Simulation summary

Crystal  System  Method  Remark  ΔE vs. AbbA BccB stacking [meV per unit cell]  d_int (distance between the layers' facing atomic planes) [Å]  out-of-plane potential difference (top minus bottom, in vacuum) [mV]
parallel bilayer of GaSe with its upper layer shifted 5/12 of the cell's long diagonal from AbbA AbbA stacking  at -2% biaxial strain, sites lettered from the bottom, anions in capitals, AbbA BccB is at 1/3  r2SCAN+rVV10  not checked against measurements  6.87  3.399  -11.0